First-principles data

| Crystal | System | Method | Remark | Result |
|---|---|---|---|---|
| amorphous SiO2 after drying, with exposed, strained Si and a free OH coverage of 1.4 per nm² | reaction [C4H9S]* + Ru(tmm)(CO)3 → [C4H9S]Ru(tmm)(CO)2* + CO (Ru(tmm)(CO)3 = tricarbonyl(trimethylenemethane)ruthenium) at a full inhibitor layer of butanethiol (bound by BuSH → C4H9S* + H*; 0.7 per nm²), lateral cell area: 1.45 nm² | r2SCAN+rVV10 | not checked against measurements; an unconfirmed saddle; one patch of a glass that a learned potential made; the slab has a lower form | transition-state energy (relative to the separated reactants) 1.13 eV |
| OH-terminated monoclinic HfO2(-111) (2.3 terminal and 2.3 bridging OH nm⁻²) | reaction Hf(NMe2)4 → Hf(NMe2)3* + NMe2* (Hf(NMe2)4 = tetrakis(dimethylamido)hafnium) at a full inhibitor layer of aniline (bound by aniline + OH* → C6H6N* + H2O; 4.6 per nm²), less one molecule per cell,, lateral cell area: 1.31 nm² | HSE06-D3(BJ)//r2SCAN+rVV10 | not checked against measurements; from a constrained structure, not a true saddle | transition-state energy (relative to the separated reactants) 3.35 eV; activation barrier (from the adsorbed state) 4.16 eV; shift of the transition-state energy by the inhibitor (inhibited less uninhibited surface, each at its best site) 5.71 eV |